At the DD-RSH-CAM level, Pd on the Ge site in zinc-blende Ge$_{0.5}$Si$_{0.5}$ (remark: unreliable, as a larger cell changes the relaxation energy greatly) shows an average phonon energy for hole capture in charge state -1 of 33 meV.
At the r2SCAN with HSE06 band edges level, interstitial N in diamond cubic Si in Fd-3m (remark: a lower state may be missing; unreliable, as a larger cell changes the relaxation energy greatly) shows a mean energy of the phonons coupled to electron capture by a center of charge +1 of 24 meV.
At the HSE level, C on the N site in wurtzite InN in P6$_{3}$mc, #186 (remark: an unsure finite-size correction; unreliable, as a larger cell changes the relaxation energy greatly; this method missed its lab check on levels) shows an average phonon energy for hole capture in charge state -1 of 45 meV.
According to r2SCAN+rVV10 with HSE06 band edges, Au on the In site in zinc-blende InP (remark: unreliable, as a larger cell changes the relaxation energy greatly) has a mean energy of the phonons coupled to electron capture by a center of charge 0 of 24 meV.
According to HSE, Ba on a lattice site in α-Ge (remark: an unsure finite-size correction; not converged with the cell's size; a charge may not be stable; unreliable, as a larger cell changes the relaxation energy greatly; this method missed its lab check on levels) has a mean energy of the phonons coupled to electron capture by a center of charge 0 of 16 meV.